{"compound": "CaLa4Si3O13", "space_group": "P6_3, no. 173", "system": "(10-10) surface plane, terminated by O over O and SiO, from the bulk band edges", "method": "r2SCAN meta-GGA", "EA [eV]": 1.77}
{"compound": "orthorhombic lanthanum indate", "space_group": "Pnma, no. 62", "system": "La monovacancy", "method": "r2SCAN with HSE06 band edges", "remark": "further charges may be stable", "unpaired electron count at charge +1": 0.00, "unpaired electron count at charge -2": 1, "unpaired electron count at charge -3": 0.00}
{"compound": "γ2-Mn5Al8", "space_group": "R3m", "system": "neutral Mn vacancy, site 3a at 0 0 0, Mn-rich", "method": "r2SCAN meta-GGA", "remark": "ends as Al on Mn's site beside a vacancy of Al", "defect formation energy [eV]": 0.55}
{"compound": "Ba6ZnAl", "space_group": "I4/mmm, no. 139", "system": "(001) surface plane, terminated by 2 Ba over ZnAl", "method": "r2SCAN meta-GGA", "workfunction [eV]": 2.53}
{"compound": "barium iron tantalate (Ba2FeTaO6)", "space_group": "Fm-3m, no. 225", "system": "(100) surface plane, terminated by Ba2O2 over FeTaO4, from the bulk band edges", "method": "r2SCAN+U", "EA [eV]": 1.05}
{"compound": "Sr2O(CN2)", "space_group": "R-3m, no. 166", "system": "Li substitutional on Sr, at the defect's most favorable μ limit", "method": "r2SCAN with HSE06 band edges", "remark": "further charges may be stable", "energy of defect formation with the Fermi level at the gap centre [eV]": 1.06}
{"compound": "Fe0.5V0.5Pd3", "space_group": "Pm-3m", "system": "random alloy", "method": "r2SCAN meta-GGA", "average Fe–Pd nearest-neighbor distance [angstrom]": 2.74, "average V–Pd nearest-neighbor distance [angstrom]": 2.73}
{"compound": "LiBS2O8", "space_group": "Pc, no. 7", "system": "(010) surface plane, terminated by half a plane of O over O, O, O, S, B, Li, O, S, 2 O, O, O, 2 O, S, O, Li, B, S, O, O, O, 2 O and O, from the bulk band edges", "method": "HSE06 hybrid DFT", "EA [eV]": 1.85}
{"compound": "c-indium(III) oxide", "system": "complex of a C substitutional on O and a Si substitutional on In", "method": "HSE06 hybrid DFT", "remark": "C_O–Si_In(+3) has rearranged away from the named sites; at or just beyond a band edge in HSE06", "(3+/0) thermodynamic transition level above the valence band edge [eV]": 2.83, "(3+/0) thermodynamic transition level below the conduction band edge [eV]": -0.22}
{"compound": "ScSbTe3", "space_group": "Pnma, no. 62", "system": "F substitutional on Te, 4c position, (x, y, z) = (0.49, 0.25, 0.62), growth chemical potentials minimizing the defect's E_form", "method": "r2SCAN+rVV10 with HSE06 band edges", "energy of defect formation with the Fermi level at the gap centre [eV]": 1.20}
{"compound": "Ga5As3Se3", "space_group": "Pmm2, no. 25", "system": "Mg substitutional on Ga, at (x, y, z) = (0, 0.34, 0.01), Wyckoff 2g", "method": "r2SCAN+rVV10 with HSE06 band edges", "remark": "further charges may be stable", "zero-phonon transition energy for electron capture by the q = 0 defect [eV]": 0.93, "structural relaxation energy after a defect of charge 0 captures an electron [eV]": 0.34, "mean phonon energy Eph for capture of an electron by the 0 charge state [meV]": 23, "lower bound on the electron–phonon coupling strength (Huang–Rhys S) for electron capture at defect charge 0": 15.3, "classical barrier for nonradiative electron capture in the 0 charge state [eV]": 0.25, "vertical emission energy for radiative electron capture by the 0 state [eV]": 0.58}
{"compound": "AgCrTiS4", "space_group": "I2_12_12_1, no. 24", "system": "neutral Cr monovacancy, Cr-rich limit", "method": "r2SCAN meta-GGA", "defect formation energy [eV]": 4.32}